monoclinic HfO2 (No. 14), substitutional Sr impurity at the Hf site paired with an O monovacancy, in its lowest form at each charge | r²SCAN (remark: not checked against measurements) | relaxation volume ΔV_rel of the 0 charge state: 8.2 Å^3 | dE_f/dε for biaxial strain in the (001) plane, tension positive, q = 0: -158 meV/% | formation energy change per unit tensile strain under [100] uniaxial stress, defect charge 0: -37 meV/%
alpha-GaN, substitutional Be impurity at the Ga site paired with a substitutional Be impurity at the Ga site, in its lowest form at each charge | r²SCAN (remark: not checked against measurements) | trace of the relaxation volume tensor for q = -1, EF at the VBM: -10.6 Å^3 | relaxation volume for q = -1, EF at the CBM: -16.4 Å^3 | dΔE_f/dε for (001) in-plane biaxial strain (positive in tension), q = -1, εF = 0 at the VBM: 279 meV/% | rate of change of the formation energy with uniaxial-stress tensile strain along [100], q = -1, Fermi energy at the valence band edge, lowest value over orientations: 93 meV/% | max. dE_f/dε over orientations (uniaxial stress ∥ [100], tensile ε > 0, q = -1, EF = E_VBM): 97 meV/%